Calculated properties

| Compound | Symmetry | Method | E_f [eV atom⁻¹] |
|---|---|---|---|
| cobalt phosphosulphide | Pmn21 | PET-OMat-S (machine-learned potential) | -0.6 |
| GaAlPAs | Pmm2 | HSE06 | -0.6 |